Relaxed structures from a DFT study of an N vacancy near the interface of Al2SiO5 on GaN(0001)

They can include metastable forms and reference structures, such as a clean host or a free molecule. Learned potentials proposed many of the starting structures, and made any amorphous part.

A reaction's end (Al30Ga75H5N74O76Si15, charge +2), relaxed in r2SCAN:
275
Lattice="11.4785 0 0 -0.4415 11.47 0 0.5053 -0.5656 23.5528" pbc="T T T"
N 3.585 0.919 0.029
N 7.232 8.6 0.023
N 1 10.126 0.035
N 0.466 1.663 0.064
N 2.694 3.958 0.08
N 8.072 5.55 0.074
N 10.289 7.836 0.054
N 9.381 10.865 0.081
Ga 8.445 0.724 0.463
Ga 5.383 1.493 0.485
Ga 7.562 3.733 0.53
Ga 3.638 7.529 0.509
Ga 5.846 9.829 0.534
Ga 10.677 3.008 0.613
Ga 4.506 4.513 0.566
Ga 1.414 5.293 0.605
Ga 9.877 5.994 0.582
Ga 6.69 6.823 0.6
Ga 0.591 8.321 0.638
Ga 2.826 10.543 0.565
Ga 2.248 2.192 0.662
Ga 8.931 9.055 0.678
Ga -0.319 11.369 0.678
N 8.462 0.682 2.466
N 5.39 1.444 2.478
N 7.594 3.738 2.512
N 4.503 4.493 2.55
N 3.615 7.557 2.522
N 5.846 9.877 2.517
N 2.759 10.614 2.543
N 2.288 2.188 2.622
N 10.681 2.974 2.601
N 1.425 5.291 2.571
N 9.828 6.029 2.558
N 6.719 6.804 2.571
N 0.564 8.332 2.582
N 8.941 9.067 2.616
N -0.346 11.372 2.632
Ga 6.701 0.18 3.15
Ga 0.525 1.702 3.142
Ga 8.888 2.465 3.149
Ga 5.826 3.228 3.15
Ga 9.328 10.854 3.077
Ga 3.648 0.912 3.181
Ga 2.749 4.005 3.18
Ga 11.148 4.771 3.194
Ga 8.044 5.526 3.161
Ga 4.941 6.285 3.152
Ga 1.89 7.058 3.216
Ga 10.284 7.801 3.2
Ga 7.141 8.583 3.173
Ga 4.081 9.33 3.156
Ga 1.019 10.104 3.214
H 10.083 0.57 4.781
N 6.687 0.181 5.123
N 3.609 0.928 5.147
N 8.932 2.447 5.126
N 5.837 3.23 5.117
N 2.727 3.974 5.146
N 11.153 4.742 5.148
N 8.054 5.533 5.127
N 4.945 6.289 5.12
N 7.169 8.617 5.138
N 4.079 9.343 5.13
N 9.426 11.081 5.106
N 1.867 7.063 5.169
N 10.28 7.844 5.159
N 1.014 10.129 5.172
Ga 5.371 1.471 5.784
Ga 2.336 2.213 5.83
Ga 10.67 2.998 5.802
Ga 7.591 3.759 5.766
Ga 4.514 4.512 5.772
Ga 1.438 5.277 5.8
Ga 9.818 6.03 5.774
Ga 6.702 6.796 5.761
Ga 3.645 7.563 5.795
Ga 0.571 8.34 5.834
Ga 8.906 8.995 5.819
Ga 5.818 9.863 5.794
Ga 2.788 10.606 5.827
Ga 0.244 -0.066 5.899
Ga 8.354 0.737 5.867
N 5.376 1.468 7.724
N 10.704 2.973 7.726
N 7.605 3.738 7.712
N 4.503 4.515 7.718
N 1.437 5.28 7.738
N 9.836 6.046 7.707
N 6.71 6.808 7.706
N 3.647 7.566 7.737
N 8.941 9.12 7.724
N 5.826 9.874 7.739
N 11.583 -0.079 7.807
N 8.483 0.695 7.766
N 2.296 2.207 7.774
N 0.573 8.369 7.776
N 2.753 10.617 7.783
Ga 8.053 5.543 8.314
Ga 6.693 0.196 8.374
Ga 3.643 0.919 8.428
Ga 0.528 1.714 8.435
Ga 8.931 2.489 8.397
Ga 5.82 3.256 8.374
Ga 2.756 4.021 8.407
Ga 11.16 4.773 8.369
Ga 4.947 6.286 8.408
Ga 1.896 7.061 8.402
Ga 10.287 7.827 8.373
Ga 7.148 8.587 8.37
Ga 4.073 9.323 8.44
Ga 9.349 10.884 8.437
Ga 1.012 10.132 8.504
N 8.074 5.553 10.231
N 6.707 0.23 10.28
N 8.95 2.497 10.34
N 5.813 3.271 10.312
N 11.166 4.757 10.307
N 1.893 7.057 10.325
N 10.303 7.819 10.295
N 7.15 8.575 10.297
N 3.636 0.919 10.384
N 0.502 1.701 10.371
N 2.741 4.011 10.364
N 4.94 6.265 10.359
N 4.071 9.3 10.383
N 9.315 10.867 10.395
N 0.98 10.175 10.493
Ga 2.291 2.214 10.907
Ga 7.595 3.803 10.866
Ga 9.829 6.044 10.865
Ga 6.719 6.783 10.899
Ga 5.843 9.883 10.914
Ga 8.437 0.716 10.978
Ga 5.402 1.473 10.954
Ga 10.696 3.015 11.005
Ga 1.431 5.306 10.982
Ga 0.578 8.323 10.959
Ga 8.912 9.026 11.013
Ga 11.488 -0.059 11.071
Ga 4.503 4.516 11.066
Ga 3.637 7.525 11.126
Ga 2.82 10.592 11.137
H 9.046 8.694 12.492
O 6.041 10.354 12.61
O 7.574 3.833 12.707
O 9.793 5.68 12.7
O 6.843 6.411 12.678
O 8.358 1.085 12.837
O 5.459 1.819 12.804
O 2.235 2.091 12.757
O 0.947 8.19 12.754
O 11.091 0.375 12.908
O 11.102 3.162 12.891
O 4.16 4.162 12.922
O 1.179 5.456 12.873
O 3.564 7.068 12.894
O 3.322 10.425 12.889
Al 7.118 2.261 13.419
Al 0.617 1.783 13.533
Al 11.13 4.837 13.514
Al 8.194 5.433 13.521
Al 3.869 2.236 13.617
Al 2.162 6.643 13.816
Al 9.509 0.177 13.9
O 8.147 10.086 14.036
Si 6.459 10.079 14.108
Si 0.553 8.824 14.191
Al 6.351 7.046 14.29
O 1.334 10.211 14.438
Si 2.877 10.789 14.386
Si 4.287 4.758 14.461
O 10.495 8.879 14.49
O 3.464 0.887 14.646
O 8.127 7.029 14.622
O 5.934 8.652 14.624
O 5.574 5.591 14.848
O 8.799 4.468 14.869
Al 8.84 8.624 14.876
O 7.128 2.412 15.086
O 4.096 3.245 15.144
O 2.958 5.508 15.112
O 1.168 7.547 15.084
O 6.479 -0.271 15.158
O 0.794 1.75 15.203
O 11.207 5.259 15.284
O 9.742 0.764 15.471
O 3.557 10.275 15.846
Si 9.774 4.766 16.05
Al 0.103 6.771 16.439
O 8.625 9.204 16.451
Al 5.616 -0.371 16.649
Al 1.073 0.853 16.59
Si 6.69 2.448 16.58
O 5.324 1.529 16.848
Al 3.652 2.404 16.765
O 10.113 3.396 16.906
O 0.76 10.601 16.882
Al 9.506 1.369 17.018
O 1.764 3.527 17.01
Al 2.777 5.051 16.983
O 9.689 6.13 16.962
O 6.629 3.902 17.226
O 2.702 0.993 17.309
O 1.461 6.194 17.428
O 11.158 8.166 17.403
Al 2.658 10.649 17.393
O 7.792 1.616 17.53
O 4.021 3.898 17.748
O 3.891 6.625 17.7
O 6.704 6.804 17.735
Al 0.238 3.261 17.757
O 6.529 10.132 17.758
O 11.308 1.403 17.904
Si 8.14 9.703 17.852
Si 0.392 9.441 17.973
O 9.367 -0.278 18.239
Al 8.427 6.754 18.228
O 2.026 9.072 18.195
O 4.212 10.818 18.215
Al 2.41 7.343 18.445
Si 5.316 6.912 18.527
Al 5.574 4.092 18.591
O 8.424 8.455 18.865
O 11.324 4.097 19.246
Al 5.438 10.075 19.215
O 11.251 10.2 19.223
Al 10.75 0.148 19.257
O 8.818 5.323 19.276
O 4.956 8.31 19.305
Al 7.534 1.72 19.374
O 9.152 2.549 19.481
O 6.201 2.818 19.641
O 5.388 5.591 19.553
Si 9.736 4.102 19.688
O 7.094 0.072 19.949
O 2.067 6.972 20.05
O 10.676 0.898 20.913
O 5.354 10.03 21.086
O 1.749 -0.371 21.314
O 1.415 2.558 21.299
O 10.084 3.828 21.321
O 2.33 4.717 21.289
O 9.392 7.293 21.297
O 6.358 7.487 21.336
O 7.646 1.942 21.356
O 4.607 2.589 21.419
O 2.936 9.046 21.359
O 8.051 9.87 21.356
Al 9.42 2.142 21.519
Si 6.235 2.921 21.496
Al 0.453 4.223 21.5
O 6.699 4.463 21.506
Al 5.673 5.864 21.481
O 0.291 6.019 21.464
Si 2.42 6.345 21.48
O 4.053 6.67 21.504
Al 4.616 8.426 21.482
O 0.232 8.647 21.451
Si 6.757 10.811 21.467
Al 0.825 0.988 21.747
Al 7.933 8.141 21.654
Al 3.048 3.197 21.774
Si 10.88 7.309 21.842
Si 1.525 9.586 21.801
H 4.042 0.361 22.56
H 8.541 4.992 22.606
H 9.89 10.223 22.613
N 7.173 -0.346 23.254
N 9.46 1.93 23.429
N 6.309 2.686 23.424
N 2.315 6.513 23.364
N 11.693 4.162 23.494
N 5.473 5.708 23.525
N 4.632 8.73 23.48

A reaction's end (Al30Ga75H5N74O76Si15, charge +2), relaxed in r2SCAN:
275
Lattice="11.4785 0 0 -0.4415 11.47 0 0.5053 -0.5656 23.5528" pbc="T T T"
N 3.578 0.919 0.03
N 10.271 7.837 0.05
N 7.231 8.602 0.03
N 0.986 10.125 0.045
N 0.458 1.665 0.063
N 2.688 3.953 0.081
N 8.064 5.548 0.073
N 9.367 10.867 0.069
Ga 8.441 0.722 0.481
Ga 5.379 1.491 0.485
Ga 7.558 3.731 0.533
Ga 3.637 7.527 0.505
Ga 5.845 9.828 0.541
Ga 2.825 10.541 0.547
Ga 10.668 3.01 0.612
Ga 4.502 4.511 0.566
Ga 1.407 5.286 0.601
Ga 9.867 5.994 0.581
Ga 6.688 6.825 0.604
Ga 0.575 8.305 0.611
Ga 2.236 2.188 0.668
Ga 8.926 9.071 0.7
Ga -0.35 11.375 0.674
N 8.46 0.685 2.475
N 5.385 1.44 2.48
N 7.59 3.736 2.511
N 4.501 4.491 2.55
N 3.615 7.556 2.523
N 5.842 9.875 2.522
N 2.752 10.607 2.539
N 2.278 2.18 2.633
N 10.676 2.978 2.594
N 1.423 5.284 2.571
N 9.82 6.029 2.557
N 6.719 6.806 2.572
N 0.549 8.294 2.563
N 8.944 9.097 2.628
N -0.361 11.374 2.628
Ga 5.827 3.227 3.149
Ga 0.987 10.065 3.073
Ga 6.704 0.179 3.155
Ga 3.65 0.91 3.172
Ga 0.503 1.703 3.155
Ga 8.888 2.462 3.157
Ga 2.748 3.999 3.177
Ga 11.141 4.772 3.194
Ga 8.038 5.522 3.163
Ga 4.946 6.283 3.153
Ga 1.894 7.046 3.203
Ga 10.257 7.803 3.2
Ga 7.15 8.586 3.187
Ga 4.082 9.328 3.154
Ga 9.323 10.892 3.204
H 1.369 11.207 4.774
N 6.703 0.181 5.124
N 8.932 2.458 5.12
N 5.837 3.23 5.116
N 2.734 3.98 5.147
N 11.157 4.738 5.147
N 8.057 5.529 5.128
N 4.949 6.284 5.121
N 7.173 8.592 5.146
N 4.092 9.335 5.135
N 1.004 10.307 5.129
N 3.605 0.912 5.157
N 1.878 7.08 5.16
N 10.289 7.847 5.158
N 9.345 10.908 5.158
Ga 8.45 0.699 5.796
Ga 5.403 1.468 5.782
Ga 10.68 2.97 5.78
Ga 7.601 3.748 5.766
Ga 4.525 4.513 5.775
Ga 1.435 5.272 5.798
Ga 9.816 6.03 5.771
Ga 6.714 6.799 5.764
Ga 3.664 7.556 5.802
Ga 0.548 8.269 5.841
Ga 8.926 9.1 5.798
Ga 5.857 9.857 5.791
Ga 11.462 0.011 5.88
Ga 2.37 2.233 5.854
Ga 2.901 10.596 5.92
N 8.493 0.694 7.737
N 5.377 1.468 7.722
N 10.707 2.977 7.716
N 7.606 3.739 7.712
N 4.503 4.514 7.72
N 1.439 5.29 7.734
N 9.84 6.048 7.704
N 6.708 6.802 7.711
N 3.651 7.568 7.74
N 8.936 9.105 7.742
N 5.83 9.872 7.74
N 11.56 -0.069 7.799
N 2.298 2.209 7.783
N 0.577 8.391 7.751
N 2.765 10.617 7.823
Ga 8.055 5.541 8.312
Ga 6.713 0.2 8.355
Ga 3.654 0.934 8.447
Ga 0.52 1.717 8.433
Ga 8.933 2.478 8.38
Ga 5.826 3.256 8.374
Ga 2.757 4.03 8.413
Ga 11.157 4.772 8.363
Ga 4.953 6.282 8.412
Ga 1.901 7.069 8.401
Ga 10.272 7.833 8.366
Ga 7.158 8.581 8.371
Ga 9.329 10.874 8.447
Ga 4.094 9.313 8.465
Ga 0.993 10.158 8.489
N 8.078 5.556 10.23
N 6.712 0.233 10.267
N 8.953 2.497 10.33
N 5.815 3.273 10.312
N 11.169 4.759 10.302
N 1.893 7.065 10.321
N 10.312 7.82 10.289
N 7.148 8.575 10.303
N 3.639 0.925 10.394
N 0.505 1.704 10.37
N 2.742 4.016 10.367
N 4.939 6.265 10.362
N 4.077 9.301 10.397
N 9.311 10.864 10.408
N 0.979 10.183 10.479
Ga 2.289 2.219 10.911
Ga 7.601 3.804 10.861
Ga 9.833 6.047 10.861
Ga 6.72 6.783 10.901
Ga 5.852 9.889 10.917
Ga 8.438 0.721 10.977
Ga 5.411 1.474 10.956
Ga 10.696 3.018 11.001
Ga 1.429 5.312 10.98
Ga 0.579 8.332 10.955
Ga 8.913 9.021 11.015
Ga 11.486 -0.055 11.07
Ga 4.506 4.516 11.069
Ga 3.639 7.525 11.132
Ga 2.819 10.595 11.136
H 9.044 8.658 12.489
O 6.03 10.385 12.61
O 7.579 3.835 12.703
O 9.794 5.684 12.697
O 6.839 6.406 12.679
O 0.95 8.205 12.748
O 8.361 1.093 12.835
O 5.463 1.824 12.804
O 2.236 2.096 12.759
O 11.095 0.379 12.909
O 11.104 3.166 12.888
O 4.161 4.164 12.925
O 1.176 5.463 12.87
O 3.562 7.067 12.897
O 3.312 10.424 12.89
Al 7.122 2.267 13.419
Al 0.618 1.788 13.534
Al 11.128 4.84 13.513
Al 8.196 5.435 13.518
Al 3.872 2.238 13.618
Al 2.162 6.641 13.82
Al 9.511 0.181 13.896
O 8.148 10.09 14.017
Si 6.459 10.089 14.101
Si 0.553 8.829 14.188
Al 6.351 7.047 14.288
O 1.332 10.215 14.445
Si 2.875 10.791 14.388
Si 4.286 4.761 14.465
O 10.494 8.881 14.485
O 3.468 0.889 14.646
O 8.126 7.032 14.62
O 5.934 8.658 14.604
O 8.801 4.471 14.867
O 5.57 5.597 14.852
Al 8.838 8.629 14.864
O 7.127 2.417 15.086
O 4.098 3.247 15.146
O 2.954 5.507 15.115
O 1.166 7.55 15.079
O 6.486 -0.271 15.164
O 0.796 1.754 15.204
O 11.206 5.264 15.283
O 9.741 0.767 15.468
O 3.558 10.277 15.848
Si 9.775 4.769 16.05
Al 0.099 6.776 16.437
O 8.615 9.22 16.435
Al 1.075 0.863 16.595
Si 6.691 2.45 16.58
Al 5.618 -0.372 16.651
O 5.326 1.529 16.847
Al 3.66 2.404 16.765
O 10.11 3.402 16.91
O 0.761 10.611 16.887
Al 9.504 1.363 17.019
O 1.754 3.533 17.019
Al 2.769 5.051 16.987
O 9.689 6.134 16.962
O 6.627 3.903 17.228
O 2.705 0.999 17.311
O 1.457 6.2 17.428
O 11.156 8.175 17.395
Al 2.657 10.654 17.395
O 7.79 1.616 17.53
O 4.019 3.9 17.748
O 3.887 6.627 17.704
O 6.7 6.807 17.737
Al 11.709 3.265 17.767
Si 8.138 9.704 17.843
O 6.525 10.131 17.758
O 11.304 1.407 17.907
Si 0.39 9.446 17.972
O 9.366 -0.277 18.233
Al 8.424 6.753 18.227
O 2.024 9.076 18.196
O 4.21 10.819 18.217
Al 2.406 7.347 18.446
Si 5.313 6.913 18.531
Al 5.572 4.093 18.592
O 8.43 8.457 18.85
Al 5.438 10.078 19.218
O 11.247 10.201 19.224
Al 10.745 0.148 19.258
O 11.318 4.096 19.26
O 8.811 5.321 19.274
O 4.953 8.312 19.312
Al 7.529 1.718 19.374
O 9.145 2.547 19.483
O 6.194 2.816 19.641
O 5.387 5.591 19.555
Si 9.726 4.099 19.693
O 7.089 0.069 19.948
O 2.063 6.975 20.051
O 10.669 0.897 20.913
O 5.346 10.033 21.09
O 1.743 -0.372 21.319
O 1.409 2.557 21.297
O 10.07 3.826 21.326
O 2.324 4.715 21.286
O 9.38 7.293 21.288
O 6.354 7.487 21.341
O 7.638 1.935 21.357
O 4.6 2.587 21.42
O 2.928 9.042 21.374
O 8.042 9.868 21.354
Al 9.411 2.138 21.524
Si 6.229 2.917 21.497
Al 0.443 4.223 21.491
O 6.694 4.459 21.506
Al 5.672 5.862 21.483
O 0.278 6.019 21.461
Si 2.42 6.342 21.477
O 4.051 6.668 21.503
Al 4.614 8.425 21.479
O 0.224 8.645 21.454
Si 6.751 10.812 21.471
Al 0.818 0.988 21.747
Al 7.927 8.142 21.666
Al 3.041 3.195 21.774
Si 10.865 7.307 21.838
Si 1.514 9.585 21.805
H 4.036 0.371 22.561
H 8.532 4.99 22.605
H 9.866 10.225 22.602
N 7.169 -0.347 23.259
N 9.452 1.927 23.432
N 6.303 2.684 23.424
N 2.314 6.506 23.359
N 11.686 4.164 23.491
N 5.471 5.706 23.526
N 4.632 8.727 23.48

A reaction's end (Al30Ga75H5N74O76Si15, charge +2), relaxed in r2SCAN:
275
Lattice="11.4785 0 0 -0.4415 11.47 0 0.5053 -0.5656 23.5528" pbc="T T T"
N 3.59 0.917 0.015
N 10.284 7.851 0.046
N 7.236 8.609 0.025
N 0.999 10.126 0.031
N 0.463 1.667 0.076
N 2.698 3.966 0.06
N 8.065 5.559 0.054
N 9.38 10.866 0.056
Ga 8.447 0.71 0.458
Ga 5.387 1.492 0.48
Ga 7.552 3.745 0.509
Ga 3.639 7.535 0.507
Ga 5.846 9.829 0.538
Ga 2.262 2.197 0.636
Ga 10.672 3.02 0.595
Ga 4.509 4.52 0.557
Ga 1.421 5.302 0.579
Ga 9.866 6.013 0.559
Ga 6.691 6.833 0.6
Ga 0.585 8.322 0.635
Ga 2.824 10.544 0.562
Ga 8.931 9.073 0.699
Ga -0.334 11.356 0.669
N 8.46 0.664 2.449
N 5.396 1.444 2.473
N 7.577 3.753 2.485
N 4.507 4.5 2.541
N 1.446 5.305 2.544
N 9.812 6.056 2.532
N 3.62 7.563 2.519
N 5.843 9.873 2.516
N 2.757 10.617 2.542
N 2.309 2.196 2.594
N 10.672 2.994 2.628
N 6.723 6.809 2.566
N 0.561 8.329 2.579
N 8.945 9.099 2.625
N -0.351 11.359 2.618
Ga 0.557 1.669 3.05
Ga 8.824 2.443 3.088
Ga 5.822 3.231 3.147
Ga 11.162 4.853 3.132
Ga 6.703 0.171 3.152
Ga 3.657 0.912 3.17
Ga 2.756 4.013 3.164
Ga 8.041 5.529 3.159
Ga 4.948 6.292 3.15
Ga 1.897 7.07 3.213
Ga 10.27 7.821 3.213
Ga 7.151 8.588 3.186
Ga 4.082 9.334 3.159
Ga 1.016 10.1 3.209
Ga 9.333 10.887 3.197
Ga 10.848 2.809 5.024
N 6.723 0.176 5.121
N 3.614 0.93 5.141
N 8.95 2.433 5.068
N 5.856 3.225 5.114
N 2.75 3.994 5.135
N 11.168 4.717 5.104
N 8.06 5.511 5.122
N 4.952 6.29 5.117
N 7.155 8.586 5.144
N 4.066 9.352 5.132
N 1.871 7.055 5.167
N 10.273 7.8 5.168
N 0.985 10.137 5.168
N 9.358 10.88 5.153
Ga 8.481 0.686 5.793
Ga 5.415 1.455 5.775
Ga 7.635 3.729 5.759
Ga 4.546 4.521 5.769
Ga 1.431 5.267 5.796
Ga 9.825 5.993 5.77
Ga 6.716 6.789 5.761
Ga 3.649 7.564 5.792
Ga 0.555 8.316 5.824
Ga 8.914 9.059 5.792
Ga 5.829 9.857 5.784
Ga 2.762 10.61 5.827
Ga 2.453 2.263 5.857
Ga 11.081 11.24 5.875
H 10.612 3.086 6.952
N 8.495 0.691 7.737
N 5.376 1.461 7.717
N 7.607 3.723 7.71
N 4.499 4.507 7.716
N 1.431 5.275 7.738
N 9.839 6.028 7.709
N 6.711 6.787 7.709
N 3.648 7.56 7.735
N 8.932 9.095 7.739
N 5.826 9.864 7.734
N 11.563 -0.087 7.785
N 2.293 2.204 7.769
N 0.567 8.36 7.771
N 2.746 10.613 7.781
N 10.687 2.991 7.956
Ga 6.708 0.187 8.347
Ga 8.056 5.528 8.318
Ga 3.652 0.906 8.428
Ga 0.545 1.672 8.448
Ga 8.874 2.455 8.447
Ga 5.819 3.249 8.369
Ga 2.754 4.027 8.417
Ga 11.169 4.825 8.438
Ga 4.949 6.28 8.408
Ga 1.897 7.063 8.399
Ga 10.271 7.822 8.367
Ga 7.152 8.572 8.364
Ga 4.075 9.319 8.432
Ga 9.325 10.863 8.446
Ga 1.002 10.125 8.49
N 8.076 5.544 10.238
N 6.708 0.225 10.262
N 5.812 3.266 10.309
N 1.894 7.053 10.325
N 10.301 7.811 10.297
N 7.143 8.566 10.296
N 3.635 0.915 10.381
N 0.504 1.689 10.379
N 8.934 2.484 10.379
N 2.738 4.007 10.37
N 11.17 4.767 10.358
N 4.937 6.258 10.36
N 4.067 9.297 10.378
N 9.308 10.859 10.408
N 0.975 10.172 10.483
Ga 5.405 1.465 10.947
Ga 2.291 2.208 10.913
Ga 7.587 3.802 10.885
Ga 9.821 6.049 10.894
Ga 6.717 6.777 10.901
Ga 5.841 9.878 10.903
Ga 8.427 0.699 10.999
Ga 10.692 3.008 11.016
Ga 1.438 5.309 11.006
Ga 0.575 8.319 10.953
Ga 8.905 9.015 11.014
Ga 11.483 -0.07 11.08
Ga 4.503 4.51 11.067
Ga 3.637 7.523 11.125
Ga 2.816 10.586 11.131
H 9.029 8.666 12.492
O 6.046 10.364 12.598
O 7.563 3.833 12.725
O 9.786 5.679 12.726
O 6.843 6.408 12.681
O 0.946 8.192 12.749
O 5.458 1.814 12.799
O 2.235 2.089 12.761
O 11.091 0.372 12.917
O 8.353 1.077 12.853
O 11.103 3.159 12.9
O 4.16 4.159 12.925
O 1.185 5.453 12.892
O 3.565 7.066 12.894
O 3.318 10.422 12.885
Al 7.113 2.254 13.425
Al 0.618 1.78 13.54
Al 11.131 4.835 13.524
Al 8.186 5.429 13.541
Al 3.87 2.231 13.618
Al 2.171 6.64 13.827
Al 9.509 0.174 13.911
O 8.147 10.084 14.034
Si 6.457 10.082 14.097
Si 0.553 8.821 14.186
Al 6.343 7.048 14.287
O 1.333 10.208 14.437
Si 2.876 10.785 14.383
Si 4.29 4.754 14.465
O 10.494 8.868 14.488
O 3.466 0.882 14.644
O 8.116 7.03 14.634
O 5.925 8.657 14.609
O 5.575 5.59 14.848
O 8.791 4.467 14.892
Al 8.838 8.622 14.875
O 7.128 2.408 15.09
O 4.099 3.24 15.146
O 2.963 5.505 15.119
O 1.172 7.548 15.083
O 6.478 -0.27 15.15
O 0.8 1.757 15.208
O 11.206 5.26 15.292
O 9.749 0.765 15.479
O 3.558 10.272 15.843
Si 9.776 4.769 16.062
Al 0.103 6.776 16.44
O 8.632 9.217 16.447
Al 5.62 -0.373 16.645
Al 1.079 0.863 16.598
Si 6.694 2.449 16.584
Al 3.664 2.404 16.769
O 5.33 1.528 16.851
O 10.117 3.404 16.926
O 0.764 10.61 16.882
Al 9.511 1.369 17.027
O 1.761 3.533 17.026
Al 2.777 5.052 16.99
O 9.694 6.137 16.97
O 6.632 3.905 17.226
O 2.709 0.998 17.312
O 1.462 6.199 17.429
O 11.161 8.174 17.4
Al 2.661 10.652 17.39
O 7.796 1.618 17.532
O 4.025 3.9 17.749
O 3.892 6.626 17.701
O 6.706 6.807 17.733
Al 0.24 3.266 17.777
Si 8.144 9.708 17.849
O 6.532 10.135 17.753
O 11.313 1.408 17.914
Si 0.395 9.447 17.971
O 9.37 -0.273 18.242
Al 8.427 6.758 18.229
O 2.029 9.078 18.192
O 4.215 10.818 18.21
Al 2.411 7.349 18.443
Si 5.319 6.915 18.526
Al 5.579 4.097 18.59
O 8.427 8.46 18.859
Al 5.441 10.078 19.211
O 11.256 10.204 19.223
Al 10.753 0.149 19.262
O 11.327 4.097 19.275
O 8.815 5.323 19.276
O 4.959 8.314 19.302
Al 7.536 1.719 19.373
O 9.154 2.548 19.483
O 6.205 2.82 19.637
O 5.393 5.595 19.551
Si 9.729 4.102 19.695
O 7.091 0.073 19.945
O 2.061 6.98 20.047
O 10.675 0.9 20.918
O 5.352 10.034 21.082
O 1.75 -0.364 21.32
O 1.411 2.56 21.298
O 10.071 3.829 21.329
O 2.325 4.723 21.275
O 9.388 7.3 21.288
O 6.359 7.492 21.336
O 8.049 9.873 21.348
O 7.645 1.94 21.354
O 4.602 2.587 21.402
O 0.232 8.654 21.442
O 2.936 9.05 21.353
Al 9.416 2.14 21.521
Si 6.23 2.92 21.488
Al 0.446 4.229 21.472
O 6.693 4.462 21.501
Al 5.675 5.868 21.48
O 0.279 6.023 21.461
Si 2.423 6.352 21.474
O 4.054 6.673 21.495
Al 4.617 8.431 21.48
Si 6.755 10.813 21.464
Al 7.933 8.148 21.66
Al 0.822 0.991 21.752
Al 3.047 3.203 21.756
Si 10.875 7.319 21.835
Si 1.525 9.589 21.797
H 4.055 0.351 22.546
H 8.528 5.006 22.587
H 9.885 10.214 22.589
N 7.173 -0.345 23.249
N 9.455 1.93 23.434
N 6.302 2.686 23.411
N 2.316 6.521 23.352
N 11.69 4.172 23.491
N 5.474 5.715 23.52
N 4.632 8.734 23.476
